DFT results

We ran transition-state theory on optB88-vdW//r²SCAN+rVV10 on the reaction O-H* + SiMe2(NMe2)2 → O-SiMe2(NMe2)* + HNMe2 (SiMe2(NMe2)2 = bis(dimethylamino)dimethylsilane) on methylated amorphous SiO₂ as a model for SiOCH, with 2.8 Si–CH₃ nm⁻² and 1.4 OH nm⁻² (supercell area 1.45 nm², p_gas = 10 Pa) (remark: not checked against measurements; one patch of a glass that a learned potential made; the slab may have a lower form) and found that its log10 of the rate constant of desorption of the gaseous product in s⁻¹ (250 °C) is 12.1.